DFT results

At the r²SCAN level, the (211) face of cubic perovskite FeSrO3 (remark: on (211), N next to Fe, H to O) shows a dissociative chemisorption energy of NH3 with fragments on neighbouring sites at the r²SCAN level of -0.93 eV.

According to a hydrogen-like model (on r2SCAN+rVV10's band mass), N on Se's site in Cd4Te3Se in Pmm2 (remark: a hydrogen-like estimate) has an acceptor level position above Ev of 0.04 eV and a min(ET − EV, EC − ET) for the deepest defect level of 0.04 eV.

According to r2SCAN+rVV10, CuGeAsTe in R3m, no. 160 has a shear modulus of elasticity of 21 GPa and a Young modulus of 57 GPa.

At the r²SCAN level, Fe12Tc in R-3, no. 148 shows a formation energy of the most stable exchange antisite pair of -0.03 eV.

According to r2SCAN+rVV10, TlSr in Pm-3m, no. 221 has a mass density of 7.40 g/cm3 and an atomisation energy per atom of 2.68 eV per atom.

At the HSE level, warwickite MgGaO4B shows a calculated Eg of 5.28 eV.

At the r²SCAN level, a neutral vacancy on the Na sublattice in SnAuNa in Imm2, no. 44 shows a net moment change per monovacancy (ΔM_vac) of 0.00 Bohr magnetons.

According to HSE, Th2CeO6 in Immm, no. 71 has a calculated direct band gap of 3.51 eV.

According to HSE, SmK3Cl6 in R3, no. 146 (remark: 4f levels left out) has a calculated Eg of 6.80 eV.

According to HSE, ordered MgSn0.5Ge0.5N2 in Pc, no. 7 has an E_f of -0.49 eV per atom.

According to r²SCAN, ZnErGe in P63/mmc, no. 194 (elements: metals) has a formation energy of the most stable exchange antisite pair of 0.66 eV.

According to r²SCAN, the (100) face of BiHgTi6 in Pm-3, no. 200 has a specific surface energy of 1.55 J/m².